## SnO2 in P42/mnm, cleavage on the (101) plane, rutile-type structure, cut between atomic planes 1.03 Å apart, with O outermost on both sides
r2SCAN meta-GGA results
bonds cut per unit area of the cleavage plane: 14.6 per nm²
constrained (uniaxial-strain) modulus M normal to the plane: 381 GPa

## cubic SiC in F4̄3m, mode I cleavage on (100), cut between atomic planes 1.09 Å apart, with Si outermost on one side and C on the other
r2SCAN meta-GGA results
bonds cut per unit area of the cleavage plane: 21.1 per nm²
constrained (uniaxial-strain) modulus M normal to the plane: 415 GPa

## hexagonal Ti in P6₃/mmc, mode I cleavage on (112̄0), cut between atomic planes 1.47 Å apart
r2SCAN meta-GGA results
remark: in r2SCAN the structure is unstable, or nearly so, even before it's strained
bonds cut per unit area of the cleavage plane: 50.9 per nm²
constrained (uniaxial-strain) modulus M normal to the plane: 190 GPa

## cubic PbSe in Fm3̄m, mode I cleavage on (100), cut between atomic planes 3.09 Å apart, with Pb and Se outermost on both sides
r2SCAN meta-GGA results
bonds cut per unit area of the cleavage plane: 10.5 per nm²
constrained (uniaxial-strain) modulus M normal to the plane: 128 GPa